{"formula": "MnP-type nickel germanide", "case": "temperature: 1100", "xc": "PET-MAD corrected by r²SCAN", "spread in axial thermal expansivity (largest minus smallest) from 300 to 1100 K, by molecular dynamics with an interatomic potential corrected by density functional theory [ppm/K]": 16.3}